Computed values

When Ca<sub>3</sub>Zr<sub>2</sub>O<sub>7</sub> in the Ruddlesden-Popper structure (fully relaxed, space group Cmc2_1, axes of the ideal Ruddlesden-Popper cell with a ≤ b) is calculated with r2SCAN+rVV10 (remark: this method missed its lab check), the ω<sub>soft</sub> (E ∥ a) is 195 cm^-1, the soft-mode frequency along the b axis is 195 cm^-1, the soft-mode frequency ω<sub>s</sub> in the c direction is 95 cm^-1, the soft-mode share of the a-axis lattice permittivity is 0.13, the Δε<sub>soft</sub>/ε<sub>ion</sub> along b is 0.13 and the soft-mode fraction of the ionic dielectric constant along c is 0.14.

When an isolated pair of neutral Be and Y atoms (lowest electronic state found, spin-unrestricted) is calculated with scalar-relativistic r2SCAN, the mean-square total spin ⟨S²⟩ at a distance of 1.4 Å is 0.84, the mean-square total spin ⟨S²⟩ at a distance of 1.5 Å is 0.90, the mean-square total spin ⟨S²⟩ at a distance of 1.6 Å is 0.92, the mean-square total spin ⟨S²⟩ at a distance of 1.8 Å is 0.88, the mean-square total spin ⟨S²⟩ at a distance of 2 Å is 3.82 and the mean-square total spin ⟨S²⟩ at a distance of 2.2 Å is 3.81.

We ran scalar-relativistic MP2 on an isolated neutral C–Ni atom pair (lowest electronic state found, relative to the separated-atom limit) (remark: not checked against measurements) and found that its potential energy of interaction with the atoms 0.1 Å apart is 11827.8 eV, its potential energy of interaction with the atoms 0.125 Å apart is 8222.3 eV, its potential energy of interaction with the atoms 0.15 Å apart is 5966.3 eV, its potential energy of interaction with the atoms 0.2 Å apart is 3390.2 eV, its potential energy of interaction with the atoms 0.25 Å apart is 2081.3 eV and its potential energy of interaction with the atoms 0.3 Å apart is 1365.5 eV.

We ran r2SCAN on Pd3B (Pnma) (r2SCAN structure, axes c < a < b) and found that its average Fermi velocity is 5.49 ×10⁵ m/s.